DFT results

At the transition-state theory on r2SCAN+rVV10 level, bis(acetylacetonato)dioxomolybdenum adsorbed on clean Ru(0001) (1.57 nm² cell) (remark: a bond of the adsorbed molecule is much longer than in the gas) shows an activation energy of non-dissociative desorption at 250 °C (Arrhenius) of 3.94 eV, a log10 A (s⁻¹), molecular desorption, 250 °C of 22.1, a decadic logarithm of the molecular desorption rate constant in s⁻¹ at 150 °C of -24.9, a decadic logarithm of the molecular desorption rate constant in s⁻¹ at 250 °C of -15.9, a decadic logarithm of the molecular desorption rate constant in s⁻¹ at 350 °C of -9.8 and a decadic logarithm of the molecular desorption rate constant in s⁻¹ at 450 °C of -5.5.
According to optB88-vdW//r2SCAN+rVV10, the reaction AlHMe2 → C2H6Al* + H* (by C-H scission, on the surface's metal atoms; AlHMe2 = hydridodimethylaluminium) at a full inhibitor layer of butanethiol (bound by BuSH → C4H9S* + ½ H2; 5.6 per nm²) on bare TiN(100) (1.78 nm² cell) (remark: not checked against measurements; other bonds change too; the inhibitors move aside, over an unknown barrier; the reference layer relaxed to a lower form) has a reaction energy before product desorption, relative to the separated reactants of 1.03 eV.
According to rev-vdW-DF2//r2SCAN+rVV10, HfCl4 adsorbed on a full inhibitor layer of phenylphosphonic acid (bound by PhPO3H2 + OH* → PC6H6O3* + H2O; 3.4 per nm²) on amorphous SiO2 with 4.1 OH/nm² (1.45 nm² cell) (remark: not checked against measurements; includes a rearrangement of the surface; one patch of a glass that a learned potential made; the slab has a lower form) has an adsorption energy for molecular (undissociated) adsorption, negative if favourable of -1.15 eV.
At the HSE06-D3(BJ)//r2SCAN+rVV10 level, the reaction Mo(PhEt)2 → Mo(PhEt)* + PhEt (Mo(PhEt)2 = bis(ethylbenzene)molybdenum) on adsorbate-free amorphous Al2O3 (1.11 nm² cell) (remark: not checked against measurements; one patch of a glass that a learned potential made) shows an overall reaction energy, separated reactants to separated products of -0.08 eV.
According to ωB97M-V//r2SCAN+rVV10, the reaction Co(C5H5)(CO)* + H2 → CoH(C5H5)(CO)* + H* (with that H on an atom that held the fragment) on amorphous Si3N4 with 4.3 NH2 and 4.3 NH per nm², carrying the product of CoCp(CO)2 → Co(C5H5)(CO)* + CO (1.16 nm² cell) (remark: not checked against measurements; a spin crossing wasn't calculated; from a constrained structure, not a true saddle; its edge-sharing tetrahedra may be unusually reactive; its electronic state is in doubt; one patch of a glass that a learned potential made; the precursor's own reaction is doubtful; the slab has a lower form) has a transition-state energy referenced to the reactants at infinite separation of 0.02 eV.
According to transition-state theory on rev-vdW-DF2//r2SCAN+rVV10, the reaction [C2H5S]* + HfCl4 → Cl* + [C2H5S]HfCl3* at a full inhibitor layer of diethyl sulfide (bound by Et2S → C2H5S* + C2H5*; 2.7 per nm²) on clean W(110) (1.48 nm² cell, gas at 10 Pa) (remark: not checked against measurements; from a constrained structure, not a true saddle; the top may be a constrained point on the way into the layer; with estimated vibrations) has a lg(k/s⁻¹) for the reaction starting from the adsorbed state, 250 °C of 8.6.
At the transition-state theory on r2SCAN+rVV10 level, Co(CO)3(NO) adsorbed on a full inhibitor layer of butanethiol (bound by BuSH → C4H9S* + ½ H2; 6.1 per nm²), less one molecule per cell, on clean Cu(111) (1.48 nm² cell) (remark: not checked against measurements; with estimated vibrations) shows a decadic logarithm of the molecular desorption rate constant in s⁻¹ at 150 °C of 12.3.
According to transition-state theory on rev-vdW-DF2//r2SCAN+rVV10, the reaction Ru(chd)(CO)2* + H2 → RuH(CO)2(chd·H)* (and then RuC8H10O2 leaves to the gas) on a-Ta2O5:OH (4.7 per nm²) with Ru(chd)(CO)2* from the Ru(chd)(CO)3 → Ru(chd)(CO)2* + CO step (1.27 nm² cell, gas at 10 Pa) (remark: not checked against measurements; a higher saddle may lie on the way; a lower path may exist; an upper limit; one patch of a glass that a learned potential made; the precursor's own reaction is doubtful; the saddle may be that of another motion; the slab has a lower form) has a log10 of net reaction events per site per second at 150 °C, disregarding competing reactions of -5.7, a log10 of net reaction events per site per second at 250 °C, disregarding competing reactions of -3.9, a log10 of net reaction events per site per second at 350 °C, disregarding competing reactions of -2.6 and a log10 of net reaction events per site per second at 450 °C, disregarding competing reactions of -1.7.
According to optB88-vdW//r2SCAN+rVV10, tetrakis(dimethylamido)hafnium adsorbed on a full inhibitor layer of butanethiol (bound by BuSH → C4H9S* + H*; 4.4 per nm²) on bare NiSi(010), in the setting Pnma, whose b is the shortest axis (1.13 nm² cell) (remark: not checked against measurements; crowded by its periodic images; the slab has a lower form) has an adsorption energy for molecular (undissociated) adsorption, negative if favourable of -1.04 eV.
According to HSE06-D3(BJ)//r2SCAN+rVV10, the reaction Si-H* + Hf(MeCp)2Me(OMe) → Si-Hf(MeCp)2(OMe)* + CH4 (Hf(MeCp)2Me(OMe) = methoxo(methyl)bis(methylcyclopentadienyl)hafnium) on Si(110) slab with one H adsorbed on each Si atom of the top layer (1.25 nm² cell) (remark: r2SCAN+rVV10 missed its lab check on barriers) has an activation barrier from the adsorbed state of 1.43 eV and a transition-state energy referenced to the reactants at infinite separation of 0.71 eV.
According to r2SCAN+rVV10, an inhibitor layer of butanethiol (bound by BuSH → C4H9S* + ½ H2) on clean Ir(111) (1.59 nm² cell, 0.6 molecules per nm²) has a fraction of the surface shadowed by the molecules' van der Waals spheres of 0.19, a largest gap diameter of 9.2 Å and a mean thickness of the molecular layer, from the surface to each molecule's top atom of 4.8 Å.
According to transition-state theory on r2SCAN+rVV10, H2O adsorbed on a full inhibitor layer of butanethiol (bound by BuSH + OH* → C4H9S* + H2O; 3.8 per nm²) on disordered RuO2 layer on Ru(0001), with 3.8 OH per nm² (a model of ruthenium's native oxide) (1.57 nm² cell, gas at 10 Pa) (remark: this method missed its lab check on layers' densities and losses; its electronic state is in doubt; one patch of a glass that a learned potential made) has a common logarithm of the fraction of sites occupied by the intact molecule at equilibrium at 250 °C, disregarding reactions of -4.2.
According to r2SCAN+rVV10, the reaction SiMe3(NMe2) → SiMe3* + NMe2* (SiMe3(NMe2) = (dimethylamino)trimethylsilane) on bare cubic TaN(100), distorted (1.54 nm² cell) (remark: not checked against measurements; a structure isn't fully relaxed; the ideal slab's distortion is peculiar to this cell) has a reaction energy before product desorption, relative to the separated reactants of -1.56 eV.
At the transition-state theory on HSE06-D3(BJ)//r2SCAN+rVV10 level, the reaction O-[C2H6ClSi]* + Hf(NMe2)4 → O-Hf(NMe2)3* + [C2H6ClSi]NMe2 (Hf(NMe2)4 = tetrakis(dimethylamido)hafnium) at a full inhibitor layer of dichlorodimethylsilane (bound by SiMe2Cl2 + H* → SiC2H6Cl* + HCl; 3.3 per nm²), less one molecule per cell, on amorphous HfO2 with 6.7 OH per nm² (1.19 nm² cell, gas at 10 Pa) (remark: not checked against measurements; an unconfirmed saddle; one patch of a glass that a learned potential made; with estimated vibrations) shows a lg(k/s⁻¹) for the reaction starting from the adsorbed state, 250 °C of -10.1.
According to rev-vdW-DF2//r2SCAN+rVV10, the reaction MoCl5 → MoCl4* + Cl* at a full inhibitor layer of butanal (bound by butanal → C4H7O* + ½ H2; 6.1 per nm²) on bare Co(0001) (1.47 nm² cell) (remark: not checked against measurements; a product has no bond to the surface, and might desorb; the inhibitors move aside, over an unknown barrier) has a reaction energy before product desorption, relative to the separated reactants of -0.72 eV.
According to rev-vdW-DF2//r2SCAN+rVV10, the reaction Ru(EtCp)(dmpd) → C14H19Ru* + H* (by C-H scission; Ru(EtCp)(dmpd) = (2,4-dimethylpentadienyl)(ethylcyclopentadienyl)ruthenium) on bare C54-TiSi2(001) (1.57 nm² cell) (remark: r2SCAN+rVV10 missed its lab check on barriers; a higher saddle may lie on the way; its electronic state is in doubt; the adsorbed molecule has a nearly broken bond; the slab has a lower form) has an activation barrier from the adsorbed state of 0.75 eV.